Task: estimate the PBEsol on HSE06 geometries result for Cr(Zn) in wurtzite zinc oxide (P6₃mc, No. 186) (charge +2, spin 1, about C3v symmetry, nucleus: Zn with 4 O at 1.94 to 2.11 Å, 3.27 Å from the atom with the most spin, mean of 9 alike).
Answer: CQ(⁶⁷Zn) 23.4 MHz and atomic spin population (Voronoi partitioning) 0.005 electrons